Computed values

With PBE, we obtain for SiGeN2O (space group P21) (remark: doubtful: it includes the strain energy of another functional's geometry) a ΔH_mix relative to Si2N2O (Cmc21) and Ge2N2O (Cmc21) of 4.234 meV/atom.